DFT results

Compound, System, Theory, Remark, Segregation energy from its most stable site in bulk Ru (negative if bound) (most stable site) [eV]
Si at the (10-13)[1-210] symmetric tilt grain boundary in hcp Ru, GB solute coverage = 1.5 atoms nm⁻², r²SCAN, this method missed its lab check, -0.70